We ran PET-OMAD-S (machine-learned potential) on Y₂Zn₂In intermetallic [#127] and found that its ΔE_f is -0.48 eV atom⁻¹.
When NaCu₂AsSe₄ [#111] is calculated with r²SCAN, the N(E) within ~0.2 eV of E_F is 0.395 states/eV per atom.
We ran LDA on C₂N₂O₆S₂ [#15] (3 GPa) and found that its m_e* is 2.92 m0.
We ran OFR2 on the niobium zirconium platinum sulfide NbZrPt₂S₈ [#12] and found that its N(E) within ~0.4 eV of E_F is 0.252 states/eV per atom.